Computed values

HCN/Ru(10-11) adsorption system; optB88-vdW//rev-vdW-DF2 (remark: the same calculation in rev-vdW-DF2 missed its lab check); adsorption energy (negative values indicate binding): -2.30 eV; formation energy E_f with respect to gaseous CH4, NH3 and H2: 0.80 eV
In-terminated InP(001) capped with HfO2, O atom (bonded to 3 Hf at 2.04 to 2.09 Å; 5.0 Å into the amorphous HfO2 from the interface) in a stack; HSE06 (remark: one small model of the interface); ground-state intrinsic atomic orbital (IAO) charge on the oxygen atom: -0.74 e
two-atom system of uncharged Mg and Si in free space, lowest state found, referenced to the free atoms; scalar-relativistic CCSD(T) (remark: not checked against measurements); energy relative to the separated atoms at R = 0.35 Å: 1110.7 eV; energy relative to the separated atoms at R = 0.4 Å: 811.4 eV; energy relative to the separated atoms at R = 0.45 Å: 619.7 eV; energy relative to the separated atoms at R = 0.5 Å: 491.5 eV; energy relative to the separated atoms at R = 0.6 Å: 288.6 eV; energy relative to the separated atoms at R = 0.7 Å: 169.0 eV
AgInSe2 (#166), r2SCAN-relaxed structure; PBEsol (remark: it has a gap, or nearly one, in some functional, so may be no metal; the lattice has imaginary phonons at 295 K in one or more functionals); mean Fermi velocity vF: 4.68 ×10⁵ m/s
gaseous IF2, name: iodine difluoride; r2SCAN-D4//ωB97X-D3(BJ) (remark: not checked against measurements); ionisation energy (vertical): 10.81 eV; adiabatic ionization energy: 10.03 eV; electron affinity (vertical): 3.23 eV; EA (adiabatic): 3.85 eV; vertical electron detachment energy of the anion: 3.89 eV
cubic BAs (F-43m), S on As's site; r2SCAN with HSE06 band edges (remark: this method missed its lab check); (1+/0) charge transition level above the VBM: 1.62 eV; (1+/0) charge transition level below the CBM: 0.21 eV
Mo (#229), free-standing 0.46 nm thick (111) film, thickness 5 ML, temperature 300 K, current direction [10-1], resolved by atomic-sphere weights; r2SCAN (remark: very sensitive to the Fermi level); fraction of the ballistic conductance carried by layer 1 from the top: 29.8 %; fraction of the ballistic conductance carried by layer 2 from the top: 14.3 %; fraction of the ballistic conductance carried by layer 3 from the top: 11.9 %
gaseous TaOCl2⁺, singlet, cation of: dichlorooxotantalum; ωB97X-D3(BJ); harm. freq. (mode 1/6, ascending): 113 cm^-1; harm. freq. (mode 2/6, ascending): 187 cm^-1; harm. freq. (mode 3/6, ascending): 245 cm^-1; harm. freq. (mode 4/6, ascending): 470 cm^-1; harm. freq. (mode 5/6, ascending): 476 cm^-1; harm. freq. (mode 6/6, ascending): 1100 cm^-1
the gas-phase reaction Cu(OiPr) → CuH + Me2CO; r2SCAN-D4//PBE0-D3(BJ) (remark: not checked against measurements); ΔH_298K for the reaction: 46.1 kJ mol⁻¹
free-standing cubic (P-43m) HfO2(111) slab with 2 cation layers, bare surfaces; one-shot HSE06 on r2SCAN+rVV10 orbitals and geometries (remark: not checked against measurements); bulk energy of the parent phase with respect to monoclinic P21/c bulk: 184.8 meV per cation
aqueous [Ge(C4H3O6)(OH)3]²⁻, trigonal bipyramidal, singlet, ligand bound by 1 alcohol O and 1 carboxyl O, protonated at alcohol O; ligand, in any protonation state: L-tartrate; ωB97M-V/SMD//B3LYP-D4 with no outer waters; HOMO level: -9.576 eV; E(LUMO) (may correspond to a diffuse state): 0.766 eV; continuum-model energy of solvation: -794.8 kJ mol⁻¹; total dipole moment (COM origin): 12.70 D
BaPtSn3 (#107), r2SCAN-relaxed structure; r2SCAN + Boltzmann transport with a constant mean free path (remark: this method missed its lab check; the bands' parts of the mean Hall coefficient nearly cancel, so unequal scattering could change even its sign); weak-field ordinary Hall coefficient at 295 K with the magnetic field along the a axis: 0.420 ×10⁻¹⁰ m³/C; ordinary weak-field Hall coefficient at 295 K with the field along the c axis (negative for electron-like carriers): 7.09 ×10⁻¹⁰ m³/C; 295 K ordinary Hall coeff. (low field, avg. over directions, − for electrons, + for holes): 2.64 ×10⁻¹⁰ m³/C